DFT results

With r²SCAN, we obtain for the (1 1 2) face of ScAu$_{2}$ (space group I4/mmm) a surface energy σ of 1.38 J m-2.

Calculations on the (1 1 0) face of orthorhombic MnAl$_{6}$ with r²SCAN yield a surface energy σ of 1.30 J m-2.

Calculations on the (0 0 1) face of TaCuAl (space group Amm2) with r²SCAN yield a surface energy σ of 2.55 J m-2.

With r²SCAN, we obtain for the (310) surface of Mg2Ge2As3P (space group C2) a surface energy σ of 0.77 J m-2.

Calculations on the (001) surface of Cu2CdGeTe2S2 (space group C2) with r²SCAN yield a surface energy σ of 0.40 J m-2.

With r²SCAN, we obtain for the (011) surface of Li3SbO4 (space group P2/c) a surface energy σ of 0.99 J m-2.

With PBEsol, we obtain for the (11$\bar{2}$0) face of LaVGe$_{3}$ (space group P6$_{3}$/mmc) a surface energy σ of 1.32 J m-2.

Calculations on the (10$\bar{1}$4) face of CaSn(BO$_{3}$)$_{2}$ (space group R$\bar{3}$) with r²SCAN yield a surface energy σ of 0.95 J m-2.

With r²SCAN, we obtain for the (3 1 0) face of Zr$_{4}$Ir (space group I4/m) a surface energy σ of 1.66 J m-2.

Calculations on the (1 1 0) face of thallium gallium ditelluride (TlGaTe$_{2}$) (space group I4/mcm) with r2SCAN+rVV10 yield a surface energy σ of 0.31 J m-2.

With r2SCAN+rVV10, we obtain for the (2 1 0) face of TmNiSn (space group Pnma) (spin-restricted) a surface energy σ of 1.56 J m-2.

With r²SCAN, we obtain for the (10$\bar{1}$0) face of YPd$_{2}$B (space group P6$_{2}$22) a surface energy σ of 1.73 J m-2.